DFT results

r²SCAN-D4//ωB97X-D3(BJ) run on gas-phase negative-ion formation process FeS + e⁻ → S⁻ + Fe (remark: not checked against measurements) finished: minimum energy thermochemically required for the reaction at 0 K = 1.78 eV
r²SCAN-D4//ωB97X-D3(BJ) run on I⁻ production by DEA to gas-phase GeOI with GeO as the neutral fragment (remark: not checked against measurements) finished: minimum energy thermochemically required for the reaction at 0 K = -2.35 eV
PBE0-D3(BJ)//ωB97X-D3(BJ) run on the gas-phase ion-pair formation e⁻ + FeBr(CO)4 → Fe(CO)4⁺ + Br⁻ + e⁻ (remark: not checked against measurements; a ground state's spin is unsure) finished: minimum energy thermochemically required for the reaction at 0 K = 6.68 eV
B2GP-PLYP-D3(BJ)//ωB97X-D3(BJ) run on gas-phase ion-pair dissociation e⁻ + WOF → WO⁺ + F⁻ + e⁻ (remark: not checked against measurements) finished: minimum energy thermochemically required for the reaction at 0 K = 10.33 eV
r²SCAN-D4//ωB97X-D3(BJ) run on gas-phase dissociative ionization e⁻ + HfF4(SMe2) → HfF4 + Me2S⁺ + 2 e⁻ (remark: not checked against measurements) finished: minimum energy thermochemically required for the reaction at 0 K = 9.16 eV
r²SCAN-D4//ωB97X-D3(BJ) run on gas-phase dissociative electron attachment e⁻ + PMe2(NEt2) → PMe2 + NEt2⁻ (remark: not checked against measurements) finished: minimum energy thermochemically required for the reaction at 0 K = 1.96 eV
ωB97M-V//ωB97X-D3(BJ) run on gas-phase dissociative ionization e⁻ + AlF3(SMe2) → AlF2(SMe2)⁺ + F + 2 e⁻ (remark: not checked against measurements) finished: minimum energy thermochemically required for the reaction at 0 K = 13.08 eV
B2GP-PLYP-D3(BJ)//ωB97X-D3(BJ) run on dissociative attachment process e + SF₃Br → F + SF₂Br⁻ in the gas phase (remark: not checked against measurements) finished: minimum energy thermochemically required for the reaction at 0 K = 0.02 eV